Calculated properties

## KN5 (Cmcm, No. 63), (100) face
r2SCAN meta-GGA results
E_surf: 0.08 J m⁻²

## hexagonal HfB2, (0001) face
r2SCAN meta-GGA results
E_surf: 4.13 J m⁻²

## BaBi2Ta2O9 (I4/mmm, No. 139), (310) face
r2SCAN meta-GGA results
E_surf: 0.98 J m⁻²

## La2Hf2O7 pyrochlore
HSE06 hybrid DFT results
κ_ph(300 K) along a from HSE06 Boltzmann transport calculations: 2.43 W/mK
HSE06 phonon thermal conductivity in the b direction at room temperature from Boltzmann transport theory: 2.43 W/mK
BTE-predicted c-direction phonon thermal conductivity κ_ph at room temperature in HSE06: 2.43 W/mK
Λ_50 at room temperature (phonon BTE, HSE06): 27.5 nm
κ_L,avg (300 K, isotopically pure, BTE, HSE06): 2.43 W/mK
4ph share of the total scattering rate of heat-carrying phonons at room temperature (HSE06 phonon BTE): 14.2 %

## AgInTeSe (Cc), temperature: 300, bands: hse06, carriers: holes, doping: 19
AMSET without the carriers' screening of phonons (r²SCAN's bands fitted to HSE06's, with spin-orbit coupling) results
p-type Seebeck coefficient S (10¹⁹ cm⁻³, 300 K, AMSET): 224 μV K⁻¹
maximum p-type power factor at room temperature from AMSET: 7.6 μW/(cm K²)
maximum p-type power factor along the best axis at room temperature from AMSET: 7.7 μW/(cm K²)
AMSET p-type PF_best/PF_worst at room temperature and the optimal doping for the best axis: 1.0
peak p-type ZT at room temperature with an assumed lattice thermal conductivity: 0.16

## Cr2Si2O7 (C2/m, No. 12)
r²SCAN+U+rVV10 results
mass per unit volume: 3.95 g/cc

## Cd2ScSbO6 (P21/c)
r2SCAN meta-GGA results
bulk modulus: 181 GPa

## Ni3Fe2(SeO3)6·2H2O (P-1, No. 2), gap: own, wavelength: 193, period: 100, width: 30, height: 150
r²SCAN+U, with independent particles results
film RI at 193 nm: 2.08
film extinction coefficient at 193 nm: 1.00

## LiScSi2 (Pnma), spin-orbit: if heavy
r2SCAN meta-GGA results
ρ_ph(300 K) along the best-conducting direction (r2SCAN, SOC-corrected where applicable): 33.22 μΩ cm
ρ_max/ρ_min over directions (r2SCAN, SOC-corrected where applicable): 2.95
phonon-limited resistivity at 77 K from the Ziman formula (r2SCAN, including any spin-orbit correction): 6.49 μΩ cm
(1/ρ)(dρ/dT) of the phonon-limited resistivity at room temperature in r2SCAN with any SOC correction: 0.395 % per K
Drude relaxation time at room temperature: 9.0 fs
intraband plasma energy at the r2SCAN level: 3.05 eV

## La3Mo2O10 (P1, No. 1)
r²SCAN+U results
bulk modulus: 97 GPa

## CaZrGeO5 (P-1)
HSE06 hybrid DFT results
calculated VBM–CBM gap: 5.69 eV

## SnN2 (Pa-3, No. 205), (100) face
r2SCAN meta-GGA results
E_surf: 1.65 J m⁻²

## PbZrO4 (I41/a, No. 88)
AMSET without the carriers' screening of phonons (r²SCAN's bands fitted to HSE06's, with spin-orbit coupling) results
electron mobility at 900 K (AMSET): 6 cm² V⁻¹ s⁻¹
maximum n-type power factor at 900 K (AMSET): 2.3 μW/(cm K²)
n-type Seebeck coefficient S (10¹⁹ cm⁻³, 900 K, AMSET): -334 μV K⁻¹
ZT at optimal n-type doping (T = 900 K, assumed κ_L): 0.18
μ_e (AMSET, 900 K, second-best axis): 7 cm² V⁻¹ s⁻¹
inverse electron lifetime due to polar phonons in the impurity-free crystal at 900 K: 544.1 per ps

## MgSiSbP (I212121, No. 24), (013) face
r2SCAN meta-GGA results
IP: 4.71 eV

## Sc2Mg2Rh (I4/mmm, No. 139)
G0W0@r²SCAN results
G0W0 quasiparticle lifetime of electrons 2 eV above the Fermi level: 3.4 fs
inelastic mean free path (IMFP) of 2 eV electrons from G₀W₀: 0.79 nm
inelastic mean free path (IMFP) of 5 eV electrons from G₀W₀: 0.4 nm
quasihole lifetime at 2 eV from one-shot GW: 5.4 fs
inelastic mean free path (IMFP) of 2 eV holes from G₀W₀: 3.1 nm

## GaAlSb2 (P-4m2, No. 115), (100) face
r2SCAN meta-GGA results
E_surf: 0.61 J m⁻²

## Y4CN (C2/m, No. 12), start: r²SCAN
G0W0@r²SCAN results
G0W0 quasiparticle lifetime of electrons 2 eV above the Fermi level: 2.4 fs
inelastic mean free path (IMFP) of 2 eV electrons from G₀W₀: 1.1 nm
quasihole lifetime at 2 eV from one-shot GW: 4.4 fs
inelastic mean free path (IMFP) of 2 eV holes from G₀W₀: 0.7 nm
inelastic mean free path (IMFP) of 5 eV electrons from G₀W₀: 0.4 nm

## Sr2CuGeSi2 (Fmmm, No. 69)
r2SCAN meta-GGA results
modulus of rigidity: 51 GPa
tensile modulus: 122 GPa

## Ba5Ga6O14 (P21/c, No. 14)
r2SCAN meta-GGA results
modulus of rigidity: 33 GPa
tensile modulus: 88 GPa

## CdZn4O5 (I-4m2, No. 119)
r²SCAN, for one domain at 0 K results
unsigned longitudinal piezoelectric modulus d in the c direction: 0.0 pC/N

## SiSe (Cmcm)
B3LYP results
E_f: -0.34 eV atom⁻¹

## Sc4NS3 (Cmmm), spin-orbit: if heavy
isotropic Eliashberg theory in r²SCAN results
r2SCAN-based isotropic Migdal–Eliashberg critical temperature corrected for spin-orbit interaction where applicable: 0.2 K

## chalcopyrite AgInS2 (I-42d)
AMSET without the carriers' screening of phonons (r²SCAN's bands fitted to HSE06's, with spin-orbit coupling) results
fraction of electron scattering due to polar phonons in the pure crystal at 600 K: 90 %
n-type power factor anisotropy at 600 K (AMSET, best-axis peak over worst-axis value at the same doping): 1.0
AMSET power factor at 600 K and optimal electron doping along the most favourable axis: 4.5 μW/(cm K²)
AMSET n-type conductivity at 600 K for n = 10¹⁹ cm⁻³: 142 S/cm
electron drift mobility μ computed using AMSET at a carrier density of 10¹⁹ cm⁻³ and 600 K: 88 cm² V⁻¹ s⁻¹

## ZnGa10O16 (R3m, No. 160)
Boltzmann equation in r²SCAN results
off-diagonal fraction κ_OD/κ_L at room temperature (BTE, r2SCAN): 7.37 %
κ_L anisotropy (max/min) at room temperature from the r²SCAN phonon BTE: 1.02
r2SCAN BTE phonon thermal conductivity κ_ph in the direction of poorest heat conduction at room temperature: 13.26 W/mK
average relative linewidth ⟨Γ/ω⟩ at room temperature from the r2SCAN phonon Boltzmann equation: 1.62 %
average lattice thermal conductivity at room temperature from the Boltzmann transport equation with r2SCAN: 13.36 W/mK
isotropically averaged lattice contribution to the thermal conductivity for a crystallite size of 20 nm at room temperature (DFT, r2SCAN): 3.35 W/mK